A Ti interstitial defect (Ti_i) in ordered In0.75Al0.25As (#215) (alloy with an ordered atomic arrangement) was studied in DD-RSH-CAM (remark: a lower state may be missing; a further charge may be stable; this method missed its lab check), where its maximum stable charge state equals 3 e and its lowest stable defect charge state equals 0.00 e.

Interstitial Mg in YAG (Y3Al5O12) (Ia-3d) was studied in HSE06 hybrid DFT (remark: a lower state may be missing; a further charge may be stable; this method missed its lab check), where its maximum stable charge state equals 2 e and its lowest stable defect charge state equals 0.00 e.

Within r2SCAN with HSE06 band edges, Ta on Al's site in CuAu-ordered GaAlAs2 (P-4m2) (an ordered alloy) is found to have a maximum stable charge state of 2 e and a lowest stable defect charge state of 0.00 e.

Within r2SCAN+rVV10 with HSE06 band edges, H substituting for Se (H_Se) in 2H-WSe2 (#194) (remark: this method missed its lab check) is found to have a maximum stable charge state of 1 e and a lowest stable defect charge state of -1 e.

P on O's site in Pb2ZrTiO6 (R3m) (on the 9b site with 1 Zr + 1 Ti + 1 Pb neighbours at a mean 2.19 Å) was studied in r2SCAN with HSE06 band edges (remark: a further charge may be stable; this method missed its lab check), where its maximum stable charge state equals 5 e and its lowest stable defect charge state equals -1 e.

Within HSE06 hybrid DFT, Si substituting for Sb (Si_Sb) in InSb (remark: this method missed its lab check) is found to have a maximum stable charge state of 0.00 e and a lowest stable defect charge state of -1 e.

A N interstitial defect (N_i) in rhombohedral Sb2Te3 was studied in r2SCAN+rVV10 with HSE06 band edges (remark: a lower state may be missing; a further charge may be stable; a charge may not be stable; this method missed its lab check), where its maximum stable charge state equals -1 e and its lowest stable defect charge state equals -3 e.

A Na interstitial defect (Na_i) in ZnO was studied in HSE06 hybrid DFT (remark: a lower state may be missing; this method missed its lab check), where its maximum stable charge state equals 1 e and its lowest stable defect charge state equals 0.00 e.